Calculated properties

crystal & case & theory & remark & result \\
\hline
CH3(ads) on Mo(110) & in-plane cell area 1.12 nm² & optB88-vdW//rev-vdW-DF2 & at best metastable in rev-vdW-DF2; a forced packing, past saturation & average E_ads at 12.5 adsorbates/nm², negative for exothermic adsorption -1.49 eV \\
an adlayer of CH3 on Co/Si-terminated CoSi2(110) & 1.21 nm² cell & r2SCAN+rVV10//rev-vdW-DF2 & not checked against measurements; a forced packing, past saturation & average E_ads at 13.2 adsorbates/nm², negative for exothermic adsorption -1.31 eV \\
PF3(ads) on Ru(0001) & in-plane cell area 1.02 nm² & r2SCAN+rVV10//rev-vdW-DF2 & - & average E_ads at 1.0 adsorbates/nm², negative for exothermic adsorption -2.24 eV; average E_ads at 2.0 adsorbates/nm², negative for exothermic adsorption -2.25 eV; average E_ads at 2.9 adsorbates/nm², negative for exothermic adsorption -2.26 eV; average E_ads at 3.9 adsorbates/nm², negative for exothermic adsorption -2.27 eV; average E_ads at 4.9 adsorbates/nm², negative for exothermic adsorption -2.14 eV; average E_ads at 5.9 adsorbates/nm², negative for exothermic adsorption -1.98 eV \\
an adlayer of CH3 on Al/Sc-terminated Al3Sc(111) & 1.16 nm² cell & rev-vdW-DF2 & not checked against measurements; at best metastable in rev-vdW-DF2; a forced packing, past saturation & average E_ads at 11.2 adsorbates/nm², negative for exothermic adsorption -1.59 eV \\
an adlayer of NO on Si/Ti-terminated C54-TiSi2(131) (axes a < b < c) & 1.11 nm² cell & r2SCAN+rVV10//rev-vdW-DF2 & not checked against measurements; lies above a mixture of thinner and denser layers in rev-vdW-DF2 & average E_ads at 4.5 adsorbates/nm², negative for exothermic adsorption -3.15 eV \\
an adlayer of AlF on Al/Ir-terminated IrAl(110) & 1.02 nm² cell & r2SCAN+rVV10//rev-vdW-DF2 & not checked against measurements & average E_ads at 11.7 adsorbates/nm², negative for exothermic adsorption -3.23 eV \\
adlayer of cod molecules on the (111) surface of platinum & 1.69 nm² cell, cod: 1,5-cyclooctadiene & r2SCAN+rVV10//rev-vdW-DF2 & not checked against measurements & average E_ads at 0.6 adsorbates/nm², negative for exothermic adsorption -2.81 eV; average E_ads at 1.2 adsorbates/nm², negative for exothermic adsorption -2.69 eV; average E_ads at 1.8 adsorbates/nm², negative for exothermic adsorption -2.63 eV; average E_ads at 3.0 adsorbates/nm², negative for exothermic adsorption -2.26 eV \\
NO-covered Si-terminated HfSi(210) surface (cell axes b < c < a) & in-plane cell area 1.07 nm² & RPBE//rev-vdW-DF2 & not checked against measurements & average E_ads at 0.9 adsorbates/nm², negative for exothermic adsorption -2.52 eV; average E_ads at 3.7 adsorbates/nm², negative for exothermic adsorption -2.43 eV; average E_ads at 5.6 adsorbates/nm², negative for exothermic adsorption -2.11 eV \\
an adlayer of CO on Ni(111) & 0.85 nm² cell & RPBE//rev-vdW-DF2 & not checked against measurements; a forced packing, past saturation & average E_ads at 15.3 adsorbates/nm², negative for exothermic adsorption -0.64 eV \\
CO(ads) on W(110) & in-plane cell area 1.14 nm² & RPBE//rev-vdW-DF2 & at best metastable in rev-vdW-DF2; a forced packing, past saturation & average E_ads at 18.4 adsorbates/nm², negative for exothermic adsorption -0.12 eV \\
PF3-covered Al/Co-terminated CoAl(110) & in-plane cell area 0.91 nm² & optB88-vdW//rev-vdW-DF2 & not checked against measurements & average E_ads at 1.1 adsorbates/nm², negative for exothermic adsorption -1.90 eV; average E_ads at 2.2 adsorbates/nm², negative for exothermic adsorption -1.92 eV; average E_ads at 3.3 adsorbates/nm², negative for exothermic adsorption -1.93 eV; average E_ads at 4.4 adsorbates/nm², negative for exothermic adsorption -1.94 eV; average E_ads at 5.5 adsorbates/nm², negative for exothermic adsorption -1.60 eV \\
NO-covered Si-terminated TiSi(210) surface (cell axes b < c < a) & in-plane cell area 0.97 nm² & optB88-vdW//rev-vdW-DF2 & not checked against measurements; at best metastable in rev-vdW-DF2 & average E_ads at 5.1 adsorbates/nm², negative for exothermic adsorption -2.98 eV; average E_ads at 6.2 adsorbates/nm², negative for exothermic adsorption -2.81 eV \\